We ran DFT-r2SCAN on an In atom (bonded to 5 O; 3.93 Å from the defect) at an O vacancy (charge +2; the missing O was bonded to 2 In and 1 Zn; nearest metals Zn at 2.0 Å, In at 2.5 Å, In at 2.6 Å, Zn at 2.8 Å and Zn at 3.0 Å) in a-InGaZnO4 (cooling rate 270 K/ps) (remark: not checked against measurements; a learned potential made the glass; includes a lasting rearrangement of the glass; without the cell's charged background, about 0.2 eV higher per unit of positive charge; with the core hole its sign may differ) and found that its initial-state In 1s binding-energy shift (relative to its element's mean in the defect-free film) is 0.19 eV and its initial-state In 1s binding-energy shift (relative to the same atom without the defect) is 0.04 eV.

When an In atom (with a share of the trapped electrons; neighbours O at 2.12, 2.15, 2.23 and 2.42 Å; nearest metal In at 2.95 Å; 1.82 Å from the defect) at an O vacancy holding one H (charge -1; as H on metal; the missing O was bonded to 2 In, 1 Ga and 1 Zn; nearest metals In at 1.5 Å, In at 1.8 Å, In at 2.6 Å, In at 2.8 Å and Ga at 3.4 Å) in In-Ga-Zn oxide (amorphous, 2:3:1 metal atomic ratio) is calculated with DFT-r2SCAN (remark: not checked against measurements; a learned potential made the glass; metals trap two of the electrons, and in HSE06 such forms are almost never as stable as charge +1; without the cell's charged background, about 0.2 eV higher per unit of positive charge; with the core hole its sign may differ), the initial-state In 1s binding-energy shift (relative to its element's mean in the defect-free film) is 0.72 eV and the initial-state In 1s binding-energy shift (relative to the same atom without the defect) is 0.52 eV.

When an In atom (bonded to 6 O; 3.42 Å from the defect) at an O vacancy (charge 0; the missing O was bonded to 2 In and 1 Zn; nearest metals Zn at 1.7 Å, In at 1.7 Å, In at 2.1 Å, In at 3.2 Å and In at 3.4 Å) in amorphous InZnO_x (In/Zn = 1/1) is calculated with DFT-r2SCAN (remark: not checked against measurements; a learned potential made the glass; with the core hole its sign may differ), the initial-state In 1s binding-energy shift (relative to its element's mean in the defect-free film) is 0.07 eV and the initial-state In 1s binding-energy shift (relative to the same atom without the defect) is -0.07 eV.

We ran DFT-r2SCAN on an In atom (bonded to 5 O; 3.98 Å from the defect) at an O vacancy (charge 0; the missing O was bonded to 1 Ga and 2 Zn; nearest metals Ga at 1.6 Å, Zn at 1.7 Å, Zn at 1.7 Å, Zn at 3.0 Å and Zn at 3.2 Å) in amorphous In-Ga-Zn oxide (In:Ga:Zn = 5:1:3) (remark: not checked against measurements; a learned potential made the glass; with the core hole its sign may differ) and found that its initial-state In 1s binding-energy shift (relative to its element's mean in the defect-free film) is 0.06 eV and its initial-state In 1s binding-energy shift (relative to the same atom without the defect) is -0.03 eV.

We ran DFT-r2SCAN on an In atom (bonded to 6 O; to 5 O without the defect; 2.72 Å from the defect) at an O vacancy (charge +2; the missing O was bonded to 2 In and 1 Zn; nearest metals In at 2.3 Å, Zn at 2.3 Å, In at 2.7 Å, Zn at 2.8 Å and Zn at 2.9 Å) in amorphous InZnO_x (In/Zn = 1/3) (remark: not checked against measurements; a learned potential made the glass; without the cell's charged background, about 0.2 eV higher per unit of positive charge; with the core hole its sign may differ) and found that its initial-state In 1s binding-energy shift (relative to its element's mean in the defect-free film) is 0.13 eV and its initial-state In 1s binding-energy shift (relative to the same atom without the defect) is 0.44 eV.

We ran DFT-r2SCAN on an In atom (neighbours O at 2.06, 2.18, 2.21, 2.34 and 2.52 Å; H at 1.76 Å; nearest metal Ga at 3.25 Å; 1.76 Å from the defect) at interstitial H (charge -1; as H on metal; nearest metals In at 1.8 Å, In at 2.2 Å, Ga at 2.3 Å, In at 2.6 Å and Ga at 3.5 Å) in amorphous InGaO_x (In/Ga = 2/1) (remark: not checked against measurements; a learned potential made the glass; usually not the lowest form at this charge; without the cell's charged background, about 0.2 eV higher per unit of positive charge; with the core hole its sign may differ) and found that its initial-state In 1s binding-energy shift (relative to its element's mean in the defect-free film) is 0.16 eV and its initial-state In 1s binding-energy shift (relative to the same atom without the defect) is -0.10 eV.

We ran DFT-r2SCAN on an In atom (bonded to 6 O; to 7 O without the defect; 2.60 Å from the defect) at interstitial H (charge +1; as a hydroxyl; nearest metals In at 2.5 Å, In at 2.6 Å, In at 2.7 Å, In at 2.9 Å and In at 3.1 Å) in In-Ga-Zn oxide (amorphous, 10:1:1 metal atomic ratio) (remark: not checked against measurements; a learned potential made the glass; includes a lasting rearrangement of the glass; without the cell's charged background, about 0.2 eV higher per unit of positive charge; with the core hole its sign may differ) and found that its initial-state In 1s binding-energy shift (relative to its element's mean in the defect-free film) is 0.50 eV and its initial-state In 1s binding-energy shift (relative to the same atom without the defect) is 0.06 eV.

When an In atom (bonded to 5 O; 2.56 Å from the defect) at interstitial H (charge +1; as a hydroxyl; nearest metals Zn at 2.3 Å, Ga at 2.5 Å, Zn at 2.5 Å, In at 2.6 Å and Zn at 2.9 Å) in In-Ga-Zn oxide (amorphous, 1:1:4 metal atomic ratio) is calculated with DFT-r2SCAN (remark: not checked against measurements; a learned potential made the glass; includes a lasting rearrangement of the glass; without the cell's charged background, about 0.2 eV higher per unit of positive charge; with the core hole its sign may differ), the initial-state In 1s binding-energy shift (relative to its element's mean in the defect-free film) is 0.16 eV and the initial-state In 1s binding-energy shift (relative to the same atom without the defect) is 0.08 eV.

When an In atom (with a share of the trapped electrons; neighbours O at 2.18, 2.19, 2.22, 2.25 and 2.32 Å; nearest metal In at 2.86 Å; 4.14 Å from the defect) at interstitial H (charge -1; as a hydroxyl; nearest metals Ga at 2.3 Å, In at 2.4 Å, In at 2.4 Å, Zn at 2.5 Å and Ga at 2.5 Å) in In-Ga-Zn oxide (amorphous, 2:2:1 metal atomic ratio) is calculated with DFT-r2SCAN (remark: not checked against measurements; a learned potential made the glass; it may ionize in a larger cell; metals trap two of the electrons, and in HSE06 such forms are almost never as stable as charge +1; without the cell's charged background, about 0.2 eV higher per unit of positive charge; with the core hole its sign may differ), the initial-state In 1s binding-energy shift (relative to its element's mean in the defect-free film) is -0.07 eV and the initial-state In 1s binding-energy shift (relative to the same atom without the defect) is 0.41 eV.

We ran DFT-r2SCAN on an In atom (bonded to 5 O; 3.80 Å from the defect) at an O vacancy holding one H (charge +1; as H on metal; the missing O was bonded to 1 In and 2 Ga; nearest metals Ga at 1.8 Å, In at 2.3 Å, Ga at 2.7 Å, In at 3.6 Å and In at 3.6 Å) in In-Ga-Zn oxide (amorphous, 4:1:1 metal atomic ratio) (remark: not checked against measurements; a learned potential made the glass; without the cell's charged background, about 0.2 eV higher per unit of positive charge; with the core hole its sign may differ) and found that its initial-state In 1s binding-energy shift (relative to its element's mean in the defect-free film) is -0.02 eV and its initial-state In 1s binding-energy shift (relative to the same atom without the defect) is 0.00 eV.

When an In atom (bonded to 5 O; 2.66 Å from the defect) at interstitial H (charge -1; as a hydroxyl; nearest metals In at 2.5 Å, In at 2.7 Å, Zn at 2.7 Å, In at 2.8 Å and Ga at 3.0 Å) in In-Ga-Zn oxide (amorphous, 2:1:1 metal atomic ratio) is calculated with DFT-r2SCAN (remark: not checked against measurements; a learned potential made the glass; metals trap two of the electrons, and in HSE06 such forms are almost never as stable as charge +1; includes a lasting rearrangement of the glass; without the cell's charged background, about 0.2 eV higher per unit of positive charge; with the core hole its sign may differ), the initial-state In 1s binding-energy shift (relative to its element's mean in the defect-free film) is 0.62 eV and the initial-state In 1s binding-energy shift (relative to the same atom without the defect) is 0.28 eV.

When an In atom (bonded to 6 O; 3.46 Å from the defect) at an O vacancy holding one H (charge +1; as H on metal; the missing O was bonded to 1 Ga and 3 Zn; nearest metals Zn at 1.7 Å, Zn at 1.9 Å, Zn at 2.1 Å, Ga at 2.7 Å and In at 3.5 Å) in In-Ga-Zn oxide (amorphous, 1:2:1 metal atomic ratio) is calculated with DFT-r2SCAN (remark: not checked against measurements; a learned potential made the glass; without the cell's charged background, about 0.2 eV higher per unit of positive charge; with the core hole its sign may differ), the initial-state In 1s binding-energy shift (relative to its element's mean in the defect-free film) is -0.47 eV and the initial-state In 1s binding-energy shift (relative to the same atom without the defect) is 0.05 eV.